Computed values

[r2SCAN meta-GGA] Pt2AuZn2 (P4/mbm): mean interband ε2 from 800 to 2500 nm = 27
[r2SCAN meta-GGA] Ba2InTeO6 (Fm-3m): mean interband ε2 from 800 to 2500 nm = 0.60
[r2SCAN meta-GGA] orthorhombic In2PtPd5 (Pbam, no. 55): mean interband ε2 from 800 to 2500 nm = 28
[r2SCAN meta-GGA] tetragonal Zn2CaSr2 (P4/mbm, no. 127): mean interband ε2 from 800 to 2500 nm = 35
[r2SCAN+rVV10] orthorhombic PtNbTe5 (Cmcm, no. 63): mean interband ε2 from 800 to 2500 nm = 23
[r2SCAN meta-GGA] tetragonal Ag3As (I4/mmm, no. 139): mean interband ε2 from 800 to 2500 nm = 35
[r2SCAN+rVV10] monoclinic Pd2NbTe3 (P21/m, no. 11): mean interband ε2 from 800 to 2500 nm = 15
[r2SCAN meta-GGA] UCu2Si2 (I4/mmm): mean interband ε2 from 800 to 2500 nm = 35
[r2SCAN meta-GGA] tetragonal Cu2LaGe2 (I4/mmm, no. 139): mean interband ε2 from 800 to 2500 nm = 20
[r2SCAN meta-GGA] U2PS (R-3m): mean interband ε2 from 800 to 2500 nm = 18
[r2SCAN meta-GGA] monoclinic V4Nb2C3P3 (C2/c, no. 15): mean interband ε2 from 800 to 2500 nm = 36
[r2SCAN meta-GGA] rhombohedral Rh4Y3 (R-3, no. 148): mean interband ε2 from 800 to 2500 nm = 42
[r2SCAN+rVV10] monoclinic CeCa2Tl3Se6 (C2/m, no. 12): mean interband ε2 from 800 to 2500 nm = 5.5
[r2SCAN meta-GGA] tetragonal Sn4Zn3PtSr2 (P-4m2, no. 115): mean interband ε2 from 800 to 2500 nm = 32
[r2SCAN meta-GGA] monoclinic SnSc6Si2Se3 (C2/m, no. 12): mean interband ε2 from 800 to 2500 nm = 18
[r2SCAN meta-GGA] hexagonal Sn2Ni4SrBa (P-6m2, no. 187): mean interband ε2 from 800 to 2500 nm = 11